Computed values

NiCoGe (I4mm); r2SCAN (remark: doubtful); orbital moment of the most magnetic element 0.033 μ_B
VMnCoPd (Pmmm), at the lattice parameters of VMnCoNi; LDA; orbital moment of the most magnetic element 0.015 μ_B
HfFe2In (P4/mmm), at the lattice parameters of TiFe2In; LDA; orbital moment of the most magnetic element 0.020 μ_B
NbCo3 (I4/mmm), at 3 GPa; PBEsol; orbital moment of the most magnetic element 0.032 μ_B
CoIr3 (I4/mmm), at the lattice parameters of CoPt3; LDA; orbital moment of the most magnetic element 0.004 μ_B
TiNiCo2 (P4/mmm), at 2.5 gigapascals; PBEsol; orbital moment of the most magnetic element 0.046 μ_B
Ru2FeAl (Fm-3m), +1.6% biaxial strain in the (110) plane; PBEsol (remark: not the ground state); orbital moment of the most magnetic element 0.077 μ_B; total energy per atom referenced to zero strain 9.012 meV/atom; mean biaxial stress (tension positive) 6.913 GPa
MnFe2Pt (I-4m2); PBEsol (remark: not the ground state); orbital moment of the most magnetic element 0.056 μ_B
Fe2PtB2 (P4/mbm), on the lattice of Fe2NiB2; r2SCAN (remark: doubtful); orbital moment of the most magnetic element 0.032 μ_B
TiFe2Ga (P4/mmm); BEEF-vdW; orbital moment of the most magnetic element 0.022 μ_B
B2 NiMn, +1% (001) biaxial strain; LDA; orbital moment of the most magnetic element 0.014 μ_B; total energy per atom referenced to zero strain 0.059 meV/atom; mean biaxial stress (tension positive) 0.588 GPa
bcc Fe (Im-3m), +3% biaxial strain in the (110) plane; PBEsol; orbital moment of the most magnetic element 0.049 μ_B; total energy per atom referenced to zero strain 20.70 meV/atom; mean biaxial stress (tension positive) 9.509 GPa
Co2FeB2 (P4/mbm); PBEsol; orbital moment of the most magnetic element 0.033 μ_B; VRH Poisson's ratio 0.350; longitudinal wave velocity of the polycrystalline aggregate 7.264 km/s; speed of sound (shear waves, polycrystal) 3.485 km/s; θD from elastic constants 578.7 K
Fe2Co (P-3m1), +2.4% (0001) biaxial strain; PBEsol; orbital moment of the most magnetic element 0.057 μ_B; total energy per atom referenced to zero strain 16.15 meV/atom; mean biaxial stress (tension positive) 9.739 GPa
FeCo2Sn (P4/mmm); PBEsol; orbital moment of the most magnetic element 0.076 μ_B
Mn3Sn (Fm-3m), -1.5% uniaxial strain along [001]; rVV10 (remark: not the ground state; doubtful); orbital moment of the most magnetic element 0.022 μ_B; total energy per atom referenced to zero strain 0.502 meV/atom; longitudinal stress in uniaxial tension (+) or compression (−) -1.010 GPa
ScMnPb (P4/nmm); LDA; orbital moment of the most magnetic element 0.041 μ_B; VRH Poisson's ratio 0.337; longitudinal wave velocity of the polycrystalline aggregate 3.998 km/s; speed of sound (shear waves, polycrystal) 1.982 km/s; θD from elastic constants 248.6 K
Co2Al3 (I4/mmm); PBEsol; orbital moment of the most magnetic element 0.024 μ_B; VRH Poisson's ratio 0.269; longitudinal wave velocity of the polycrystalline aggregate 7.129 km/s; speed of sound (shear waves, polycrystal) 4.010 km/s; θD from elastic constants 578.5 K
CrFeIr2 (Pmmm), +1% (001) biaxial strain; PBEsol (remark: doubtful); orbital moment of the most magnetic element 0.088 μ_B; total energy per atom referenced to zero strain 5.127 meV/atom; mean biaxial stress (tension positive) 6.483 GPa
MoMnIrGe (F-43m), +2% uniaxial strain along [001]; PBEsol (remark: doubtful); orbital moment of the most magnetic element 0.055 μ_B; total energy per atom referenced to zero strain 3.299 meV/atom; longitudinal stress in uniaxial tension (+) or compression (−) 3.822 GPa
inverse Heusler Fe2CoSi (F-43m), +3% biaxial strain in the (001) plane, other dimensions held; LDA; orbital moment of the most magnetic element 0.028 μ_B; total energy per atom referenced to zero strain 30.10 meV/atom; mean biaxial stress (tension positive) 14.69 GPa
CoAg (R-3m), +0.8% biaxial strain in the (0001) plane; LDA; orbital moment of the most magnetic element 0.091 μ_B; total energy per atom referenced to zero strain 1.861 meV/atom; mean biaxial stress (tension positive) 2.702 GPa
Fe2MnB2 (P4/mbm); r2SCAN (remark: doubtful); orbital moment of the most magnetic element 0.015 μ_B
TiTaFeCo (F-43m), -2% (001) biaxial strain; PBEsol; orbital moment of the most magnetic element 0.053 μ_B; total energy per atom referenced to zero strain 11.21 meV/atom; mean biaxial stress (tension positive) -5.690 GPa
CoNiAgCu (Pmm2), +1% uniaxial strain along [001]; LDA; orbital moment of the most magnetic element 0.111 μ_B; total energy per atom referenced to zero strain 0.624 meV/atom; longitudinal stress in uniaxial tension (+) or compression (−) 1.802 GPa
Ni3Ag (Pmm2); PBEsol; orbital moment of the most magnetic element 0.051 μ_B
Fe3Ge (Fm-3m), +1.5% uniaxial strain along [111]; PBEsol; orbital moment of the most magnetic element 0.031 μ_B; total energy per atom referenced to zero strain 2.639 meV/atom; longitudinal stress in uniaxial tension (+) or compression (−) 4.936 GPa
Zr2FeCo (P4/mmm); PBEsol; orbital moment of the most magnetic element 0.015 μ_B
V3Hf4Ga (Pmmm); PBEsol (remark: doubtful); orbital moment of the most magnetic element -0.112 μ_B
HfMnCoPt (Pmmm); GAM; orbital moment of the most magnetic element 0.011 μ_B
VMn2Si (P4/mmm), -1.5% (001) biaxial strain; PBEsol; orbital moment of the most magnetic element 0.009 μ_B; total energy per atom referenced to zero strain 7.503 meV/atom; mean biaxial stress (tension positive) -7.035 GPa
L21 ZrCo2Ga, under biaxial strain of +2% in the (001) plane, other dimensions fixed; LDA; orbital moment of the most magnetic element 0.021 μ_B; total energy per atom referenced to zero strain 12.74 meV/atom; mean biaxial stress (tension positive) 7.856 GPa